DFT results

Within HSE06, Hf-site Nb in monoclinic HfO2 (P2_1/c) (charge 0, spin 1/2, about C1 symmetry, nucleus: Nb with 7 O at 2.00 to 2.26 Å, part of the defect and with the most spin) is found to have a spin-up minus spin-down electron count in the atom's Voronoi cell of 0.776 electrons, a s-orbital spin population in the atom's PAW sphere of 0.006 electrons, a PAW-sphere p spin population of the atom of 0.007 electrons and a d-projected spin magnetization within the atom's PAW sphere of 0.760 electrons.
an O vacancy with added Cl near the interface of amorphous HfO2 on amorphous SiO2 (1.2 Å into the amorphous HfO2 from interface 1) was studied in r2SCAN (remark: one site in one model; not checked against measurements), where its E_b(Cl) at constant q = 0 (vs. free Cl atom, E_b > 0 means bound) equals 3.94 eV and its Cl binding energy with E_F at the conduction band edge of a-HfO2 (free-atom reference, positive = bound) equals 4.47 eV.
Within rev-vdW-DF2, Ni(CO)3 adsorbed on Si-terminated NiSi2(111) precovered with 15.6 Si per nm² (1.15 nm² cell) is found to have a total net Bader charge summed over the adsorbate atoms of -0.29 e, a ΔΦ_ads of 0.32 eV and a maximum harmonic vibrational wavenumber of the adsorbate of 2030 cm^-1.
a free-standing (011) slab of monoclinic (P21/c) Hf0.5Zr0.5O2 with 8 cation layers (hafnium planes alternating with zirconium planes, each surface having 1 oxygen atom(s) per 38 Å² cell replaced with 2 chlorine atoms apiece) was studied in r2SCAN+rVV10 (remark: not checked against measurements; the k-mesh can miss a band edge), where its electron affinity (EA) from the bulk conduction band minimum, higher-vacuum-level face equals 4.50 eV and its electron affinity measured from the bulk E_C to the lower of the two surface vacuum levels equals 4.46 eV.